DFT results

Crystal  Space group  System  Functional  Result
(001)-oriented BaCaFeF7 surface  P2/c  terminated by 3 F, with Ba beneath  r²SCAN+U  isotropic part of the surface stress tensor (positive for tension) 0.7 N/m
(0001)-oriented NiAs-type TiAs surface  P63/mmc  terminated by half a plane of As, with Ti beneath  r²SCAN  surface energy γ 1.92 J m⁻²
(10-11)-oriented Ca4RuO6 surface  R-3c  O-terminated, with 2 Ca beneath, from the bulk band edges  HSE  ionisation energy 3.35 eV
CrO2F2  P21/c  (100) surface, ending in O over O and Cr  r²SCAN+rVV10  E_cleav 17.6 meV/Å^2; isotropic part of the surface stress tensor (positive for tension) 0.1 N/m